Computed values

1. SiH$_4$ on Cl-terminated Si(111), all top-layer Si dangling bonds capped by Cl, coverage 0.87 per nm², intact: r2SCAN+rVV10 shortest nonbonded distance from Si of the adsorbed species to Cl of the substrate surface 3.91 Å, largest Si-H bond length change, adsorbed minus free molecule 0.001 Å
2. SiH$_3$(NiPr$_2$) on the 2×1 reconstructed Ge(100) surface terminated by one Cl per dimer atom, coverage 0.78 per nm², intact: r2SCAN+rVV10 (remark: at best metastable, as a reacted form is lower in r2SCAN+rVV10) shortest nonbonded distance from Si of the adsorbed species to Cl of the substrate surface 3.49 Å, largest Si-H bond length change, adsorbed minus free molecule -0.013 Å, largest Si-N bond length change, adsorbed minus free molecule 0.011 Å
3. Si2H6 adsorbed on Si0.5Ge0.5(100)-(2×1), with one Cl on each dimer atom, coverage 0.82 per nm², intact: r2SCAN+rVV10 (remark: one random arrangement of the alloy; at best metastable, as a reacted form is lower in r2SCAN+rVV10) shortest nonbonded distance from Si of the adsorbed species to Cl of the substrate surface 3.67 Å, maximum change in Si–Si bond length upon adsorption 0.005 Å, largest Si-H bond length change, adsorbed minus free molecule 0.002 Å